Computed values

Compound  Space group  Theory  Result
vanadium nickel gallium carbide (V4NiGaC2)  P-6m2  r²SCAN  elastic constant C11 373 GPa; elastic constant C12 125 GPa; elastic constant C13 133 GPa; elastic constant C33 352 GPa; elastic constant C44 106 GPa
Ta4Nb2Au3C3  C2/c  r²SCAN  2p-projected electron count per C site in the occupied bands 3.3; E_F-referenced center of mass of the occupied C 2p partial DOS -4.97 eV
strontium yttrium sulfide (SrY4S6)  Cmcm  r²SCAN  N(E_F) 0.29 per eV per atom
C8H6ClI  P1  r2SCAN+rVV10  shortest C–H distance 1.08 angstrom; distance between nearest carbon atoms 1.33 angstrom; shortest C–Cl distance 1.74 angstrom; shortest C–I distance 2.09 angstrom
calcium palladium tin silicide (Ca2Pd4SnSi3)  P-4m2  r²SCAN  avg. Bader charge (Ca) 1.43 e; avg. Bader charge (Pd) -0.96 e; avg. Bader charge (Sn) 0.36 e; avg. Bader charge (Si) 0.20 e
CeSi3N5  P212121  r2SCAN shifted to the HSE06 gap  long-wavelength limit of the optical refractive index n_∞ 2.00; ε_inf 3.98; n at 589 nm 2.02; double refraction at long wavelengths 0.008; birefringence at 589 nm 0.008; Abbe number V_d 56
titanium tin oxide (TiSnO4)  Cm  HSE06  calculated E_gap 3.67 eV
MgK2GeTe4  I-42m  r2SCAN+rVV10  DOS effective mass m_d* of the conduction band 0.37 m₀; effective conduction band density of states (300 K) 5.5e+18 cm⁻³; CB1–CB2 separation 2.57 eV; m_h 0.72 m₀; valence band DOS mass 2.2 m₀; hole effective density of states (Nv) at room temperature 8.2e+19 cm⁻³
potassium silver iron bromide (KAgFeBr5)  C2/c  r2SCAN+U+rVV10  energy above the hull (EAH) 36 meV/atom; density 3.95 g/cm3
Mg3Rh2Au intermetallic  P4/mmm  r²SCAN  N_4d(E_F) of Rh in states/(eV·Rh atom) 0.42; N_5d(E_F) of Au in states/(eV·Au atom) 0.033
G-phase Ni16Sc6Ge7  -  r²SCAN  calculated E_gap 0.00 eV
C6H16CoN10O8  P-1  r2SCAN+rVV10  spontaneous magnetization 0.10 T